Simulation summary

At the r²SCAN+rVV10 level, AlCl3 adsorbed on β-Si3N4(0001) with 6.0 Cl and 6.0 NH per nm² (coverage 0.67 per nm², intact) shows a shortest bond from adsorbate Al to surface Cl of 2.54 Å and a largest Δd(Al-Cl) on adsorption of 0.023 Å.